Simulation summary

| formula | space group | system | theory | remark | substitution energy E_sub [eV] |
|---|---|---|---|---|---|
| Al8PAs3Sb4 | Pm | Sn_Al (site 7 of 8), 1/16 substitution | HSE06 | - | 1.57 |
| α-WC | - | La_W, 1/18 substitution | HSE06 | - | 7.92 |
| Ba2LaCu3O7 | P4mm | Cl substituting for O (site 3 of 4), 1 in 28 | optB88-vdW | doubtful: it includes the strain energy of another functional's geometry | 1.56 |
| Al2TaTi3C2 | P3m1 | Nb_Ti (site 2 of 3), 1/12 substitution | PBEsol | - | 0.16 |
| Sn2Ge2Se3Te | Pm | Bi_Se (site 4 of 6), 1/12 substitution | rVV10 | - | 1.77 |
| AuYMg2 | F-43m | Sc_Y, 1/8 substitution | PBEsol | - | 0.12 |
| Ti2CuSb3 | P-4m2 | As_Sb (5-fold site), 1/12 substitution | HSE06 | - | -0.31 |
| Ti10Ge7 | P-31m | V substituting for Ti (site 2 of 3), 1 in 20 | r²SCAN | - | 0.44 |
| SrNiSiN | P4/nmm | As substituting for N, 1 in 8 | HSE06 | - | 1.92 |
| Ga4MnTi | P4/mmm | vanadium on the titanium site, 1/4 substitution | r²SCAN | doubtful: the cells may be in different spin or electronic states, so their differences needn't come from the stated change | -0.02 |
| AgGa2Se4 | I-4 | Cd substituting for Ga (site 2 of 2), 1 in 10 | r²SCAN | doubtful: it includes the strain energy of another functional's geometry | 1.13 |
| Sn3Te2S2 | P-1 | Se_Te, 1/10 substitution | SevenNet-l3i5 (machine-learned potential) | - | -0.26 |
| MoW2SnS8 | Pmm2 | Sb_W (site 1 of 2), 1/4 substitution | TM | doubtful: it includes the strain energy of another functional's geometry | 3.62 |
| HfBaS3 | Cmmm | vanadium on the hafnium site, 1/6 substitution | r²SCAN | - | 2.99 |
| MgC2 | P42/mnm | Ru_Mg, 1/16 substitution | PBEsol | - | 1.92 |
| MgCd3Se2Te2 | P3m1 | As substituting for Se (site 1 of 4), 1 in 12 | WC | doubtful: it includes the strain energy of another functional's geometry | 1.88 |